First-principles data

At the r2SCAN+rVV10 level, a surface W atom (bonded to H and 10 W, and to Si of the adsorbate; level with the adsorbate-free surface's top heavy atom; one of 3 alike) beside the adsorbed product of the step SiH3* → SiH2* + H* (earlier: SiH4 dissociates at its bond to H) on bare W(110) surface (at a coverage of 0.88/nm²) (remark: the product may have lower forms) shows an internuclear distance of the tungsten-hydrogen bond of 1.99 angstrom, a shortest W–W bond of 2.72 angstrom, a W-W bond length (max) of 3.25 angstrom and a surface–adsorbate W–Si bond length of 2.47 angstrom.